crystal; space group; functional; colour CIELAB (L*); colour CIELAB (a*); colour CIELAB (b*); colour CIELAB (C*)
monoclinic GaIn₂Mg₈; #12; DFT (r2SCAN); 94; 0.00; 0.00; 0.00
Nb12PdGa3; Pmmm; DFT (r2SCAN); 83; 1; 5; 5
rhombohedral Cu₂InSr; #166; DFT (r2SCAN); 79; 5; 8; 10
tetragonal LaNi₂SbSn; #129; DFT (r2SCAN); 72; 0.00; 6; 6
V2WMo2; C2/m; DFT (r2SCAN); 81; 1; 0.00; 1
orthorhombic AlCuNbZn; #47; DFT (r2SCAN); 70; 0.00; -2; 2
orthorhombic FeTiZr; #74; DFT (r2SCAN); 82; -2; 6; 6
tetragonal InRu₂Si; #123; DFT (r2SCAN); 73; -3; -1; 3
MoCr2C; Cmcm; DFT (r2SCAN); 82; 1; 2; 2
orthorhombic CHfTi; #59; DFT (r2SCAN); 73; -1; 3; 3
tetragonal Ir₂RhZn₅; #139; DFT (r2SCAN); 81; -2; 2; 3
triclinic Ag₂Au₅Pt₂; #2; DFT (r2SCAN); 82; 1; 6; 6
orthorhombic In₃LaRhZn; #51; DFT (r2SCAN); 81; -2; 8; 8
MgPtIn; P-62m; DFT (r2SCAN); 89; -2; 5; 5
Y8SiP3Te4; R-3m; r²SCAN+rVV10; 61; 4; -3; 5
hexagonal PPtSm; #187; DFT (r2SCAN); 70; 0.00; 9; 9